Calculated properties

| Crystal | Case | Functional | Remark | Bond dissociation energy (BDE) at 0 K [eV] |
|---|---|---|---|---|
| gas-phase dissociation NEtMe → MeN=CH2 + CH3 | parent molecule: ethylmethylaminyl radical | CCSD(T)//ωB97X-D3(BJ) | not checked against measurements | 0.94 |